Calculations on a (01-12)-oriented LaAlH6 surface (space group R-3m) (H-terminated, with 2 H beneath) with r²SCAN yield an offset of occupied surface levels above the VB edge of 0.65 eV and an isotropic surface stress f (tensile positive) of 0.8 N/m.

Calculations on a (0001)-oriented Ag2MnTeO6 surface (space group R3) (Ag-terminated, with 3 O and Te beneath, from the bulk band edges) with HSE06 yield a VBM depth below vacuum of 5.93 eV.

Calculations on an indium substitutional on cadmium (In_{Cd}) in Ag2CdSiTe2Se2 (space group C2) with r²SCAN+rVV10 with HSE06 band edges (remark: further charges may be stable) yield a transition level ε(+/−) measured from the VBM of 1.17 eV and a transition level ε(+/−) measured down from the CBM of 0.16 eV.

Calculations on a (001)-oriented DyMoO4Cl surface (space group C2/m) (O-terminated, with Mo beneath) with r²SCAN (remark: 4f levels left out) yield a calculated band gap at the surface of 2.95 eV.

With r²SCAN with HSE06 band edges, we obtain for a selenium substitutional on antimony (Se_{Sb}) in half-Heusler ScPdSb (space group F-43m) (in the growth environment that most promotes this defect) (remark: further charges may be stable) a formation energy with the Fermi level at midgap of 1.61 eV.

Calculations on the (100) surface of Pd2P2O7 (space group C2/c) (ending in half a plane of Pd over O, from the bulk band edges) with HSE06 yield a VBM depth below vacuum of 7.31 eV.

Calculations on a tantalum monovacancy (V_{Ta}) in Ta3N5 (space group Cmcm) (4c position, (x, y, z) = (0, 0.2, 0.25), μi fixed by equilibrium with the crystal's decomposition products) with r²SCAN with HSE06 band edges yield a formation energy with the Fermi level at midgap of 6.04 eV.

Calculations on Si2Te2I (space group P-1) with r²SCAN+rVV10 yield a Si–Si nearest-neighbor distance of 2.34 Å, a nearest-neighbour Si–I distance of 2.48 Å and a nearest-neighbour Si–Te distance of 2.50 Å.

With r²SCAN, we obtain for a random mixed crystal of Al1.5Co0.5O3 (space group R-3c) a mean first-shell distance R for Al–O pairs of 1.91 Å and a mean first-shell distance R for Co–O pairs of 1.92 Å.

Calculations on a defect pair of a gallium substitutional on hafnium and a gallium substitutional on hafnium (Ga_{Hf}–Ga_{Hf}) in HfZrO4 (space group Pc) (ordered mixed crystal) with r²SCAN (remark: the host may rearrange around Ga_Hf–Ga_Hf(0)) yield a metastable transition level ε(0/−) measured from the VBM of 1.02 eV.

With r²SCAN with HSE06 band edges, we obtain for a fluorine substitutional on sulfur (F_{S}) in CuInHfS4 (space group Imma) (Wyck. 8h, x/a = 0, y/b = 0.01, z/c = 0.25, allowed chemical potentials that minimize the defect's E_f) (remark: further charges may be stable) an E_f(q = +1, EF = E_VBM) of -0.38 eV and an E_f(q = 0, EF = E_VBM) of 0.91 eV.

Calculations on a dysprosium substitutional on barium (Dy_{Ba}) in Ba4Nb2TeO12 (space group R3m) (site at 0 0 0, multiplicity 3, Wyckoff letter a) with r²SCAN with HSE06 band edges (remark: 4f levels left out) yield a transition level ε(+/−) measured from the VBM of 2.74 eV and a transition level ε(+/−) measured down from the CBM of 1.69 eV.